{"compound": "Br5ClCrCs2", "space_group": "I4mm, tetragonal", "system": "-2.4% isotropic strain within the (001) plane", "method": "HSE06", "maximum spin magnetic moment on a single atom [μB]": 3.039}
{"compound": "Ag3Al2Sr", "space_group": "P6/mmm, hexagonal", "method": "r2SCAN", "DOS near E_F (about ±0.2 eV) [states/eV per atom]": 0.452}